r²SCAN predicts that Zr2MoIn (Fm-3m) has a mass that the first step takes up as H2 of 0.13 %.